First-principles data

When ZnSr2As2 in Ibam is calculated with r2SCAN meta-GGA, the volumetric mass density is 4.81 g/cm3, the E_hull (compound itself excluded from the hull) is -65 meV atom⁻¹ and the cohesive energy is 3.31 eV/atom.

When VMn2O6 in P42/mnm is calculated with r2SCAN meta-GGA, the volumetric mass density is 5.06 g/cm3, the E_hull (compound itself excluded from the hull) is 5 meV atom⁻¹ and the cohesive energy is 5.36 eV/atom.

When La6Li5O6I13 in Cm is calculated with r2SCAN meta-GGA, the volumetric mass density is 4.68 g/cm3, the E_hull (compound itself excluded from the hull) is 38 meV atom⁻¹ and the cohesive energy is 4.43 eV/atom.

In experiments on CaN6 (Fddd), the density is 2.2 g/cm³. When CaN6 in Fddd is calculated with r2SCAN meta-GGA, the volumetric mass density is 2.24 g/cm3 and the cohesive energy is 4.60 eV/atom.

We ran r2SCAN meta-GGA on NiNaRb2O3 in Amm2 and found that its volumetric mass density is 3.95 g/cm3, its E_hull (compound itself excluded from the hull) is 114 meV atom⁻¹ and its cohesive energy is 3.46 eV/atom.

When AgCsF3 in I4/mcm is calculated with r2SCAN+rVV10, the volumetric mass density is 5.69 g/cm3 and the E_hull (compound itself excluded from the hull) is -41 meV atom⁻¹.

When KRh2P2 in I4/mmm is calculated with r2SCAN+rVV10, the volumetric mass density is 5.21 g/cm3, the cohesive energy is 4.76 eV/atom and the N(EF) is 0.263 per eV per atom.

When Rh15Sm2 in C2/m is calculated with DFT (PBE), the volumetric mass density is 11.22 g/cm3 and the N(EF) is 1.29 per eV per atom.

When Ir4Rb3Te8 in R-3m is calculated with r2SCAN meta-GGA, the volumetric mass density is 7.27 g/cm3, the E_hull (compound itself excluded from the hull) is 33 meV atom⁻¹, the cohesive energy is 3.82 eV/atom and the N(EF) is 0.80 per eV per atom.

In the lab, HgF2 (Fm-3m) shows a cohesive energy of 2.25 eV per atom (heats of formation). When HgF2 in I-42d is calculated with r2SCAN meta-GGA, the volumetric mass density is 7.38 g/cm3 and the cohesive energy is 2.11 eV/atom.

In experiments on LuBO3 (phase not stated), the density is 6.9 g/cm³. We ran DFT (PBE) on calcite LuBO3 in R-3c and found that its volumetric mass density is 6.70 g/cm3 and its cohesive energy is 7.01 eV/atom.

We ran r2SCAN meta-GGA on Mn5Na5P4N in Pmmn and found that its volumetric mass density is 3.27 g/cm3, its E_hull (compound itself excluded from the hull) is 49 meV atom⁻¹ and its cohesive energy is 3.27 eV/atom.

When V2CrO6 in P42/mnm is calculated with r2SCAN meta-GGA, the volumetric mass density is 4.75 g/cm3, the E_hull (compound itself excluded from the hull) is 32 meV atom⁻¹, the cohesive energy is 5.83 eV/atom and the N(EF) is 0.27 per eV per atom.

We ran r2SCAN meta-GGA on hR24-WB3 in R-3m and found that its volumetric mass density is 9.82 g/cm3, its cohesive energy is 6.95 eV/atom and its N(EF) is 0.09 per eV per atom.

In the lab, Cu2OCl2 (Fddd) shows a density of 4080 kg/m³, or 4.08 g/cm³. When Cu2OCl2 in Fddd is calculated with r2SCAN+rVV10, the volumetric mass density is 4.18 g/cm3, the E_hull (compound itself excluded from the hull) is 3 meV atom⁻¹ and the cohesive energy is 3.54 eV/atom.

We ran r2SCAN meta-GGA on RhThGe in P-6m2 and found that its volumetric mass density is 10.71 g/cm3, its E_hull (compound itself excluded from the hull) is 24 meV atom⁻¹, its cohesive energy is 6.04 eV/atom and its N(EF) is 0.73 per eV per atom.

We ran DFT (PBE) on Na2CoH5 in P4/mmm and found that its volumetric mass density is 2.16 g/cm3, its E_hull (compound itself excluded from the hull) is 16 meV atom⁻¹ and its cohesive energy is 2.48 eV/atom.

We ran r2SCAN meta-GGA on LiRe4O12 in I4/mmm and found that its volumetric mass density is 7.66 g/cm3, its E_hull (compound itself excluded from the hull) is 27 meV atom⁻¹, its cohesive energy is 5.67 eV/atom and its N(EF) is 0.27 per eV per atom.

When Sn2MgF6 in P21/c is calculated with r2SCAN meta-GGA, the volumetric mass density is 3.72 g/cm3 and the E_hull (compound itself excluded from the hull) is 24 meV atom⁻¹.

When Nb3CrS6 in P6322 is calculated with r2SCAN+rVV10, the volumetric mass density is 4.98 g/cm3, the E_hull (compound itself excluded from the hull) is -40 meV atom⁻¹, the cohesive energy is 5.59 eV/atom and the N(EF) is 0.12 per eV per atom.

When Mn2CuLi3S4 in I-42m is calculated with DFT (PBE), the volumetric mass density is 2.94 g/cm3 and the cohesive energy is 3.71 eV/atom.

When Cr2CuS3Cl in R-3m is calculated with DFT (PBE), the volumetric mass density is 3.95 g/cm3, the E_hull (compound itself excluded from the hull) is 49 meV atom⁻¹ and the cohesive energy is 3.87 eV/atom.

We ran DFT (PBE) on PtOsLi2B2 in Fdd2 and found that its volumetric mass density is 9.18 g/cm3, its E_hull (compound itself excluded from the hull) is 10 meV atom⁻¹, its cohesive energy is 5.32 eV/atom and its N(EF) is 0.11 per eV per atom.

When NaBaSb in P4/nmm is calculated with r2SCAN meta-GGA, the volumetric mass density is 4.39 g/cm3, the E_hull (compound itself excluded from the hull) is 21 meV atom⁻¹ and the cohesive energy is 2.94 eV/atom.

We ran vdW-DF3-opt2 on BiRaO2Br in C2/m and found that its volumetric mass density is 7.50 g/cm3 and its E_hull (compound itself excluded from the hull) is 36 meV atom⁻¹.

We ran r2SCAN meta-GGA on MnMg2H7 in Fmm2 and found that its volumetric mass density is 2.53 g/cm3, its E_hull (compound itself excluded from the hull) is 11 meV atom⁻¹ and its cohesive energy is 2.51 eV/atom.

We ran r2SCAN meta-GGA on MnBO3 in R-3 and found that its volumetric mass density is 4.20 g/cm3, its E_hull (compound itself excluded from the hull) is 11 meV atom⁻¹ and its cohesive energy is 5.90 eV/atom.

We ran r2SCAN meta-GGA on NiThP in I41md and found that its volumetric mass density is 9.74 g/cm3, its E_hull (compound itself excluded from the hull) is -45 meV atom⁻¹, its cohesive energy is 5.96 eV/atom and its N(EF) is 0.60 per eV per atom.

When NpPt2Ge2 in P21/c is calculated with r2SCAN meta-GGA, the volumetric mass density is 13.55 g/cm3, the E_hull (compound itself excluded from the hull) is -77 meV atom⁻¹, the cohesive energy is 5.56 eV/atom and the N(EF) is 0.38 per eV per atom.

Experimentally, CrHgO4 (monoclinic) has a density of 6.06 g/cm³ (298 K). When β-CrHgO4 is calculated with r2SCAN+U, the volumetric mass density is 5.85 g/cm3.

When PrNaTe2 in R-3m is calculated with DFT (PBE), the volumetric mass density is 5.06 g/cm3.

We ran r2SCAN meta-GGA on ZrTlF6 in Fm-3m and found that its volumetric mass density is 3.99 g/cm3 and its cohesive energy is 4.78 eV/atom.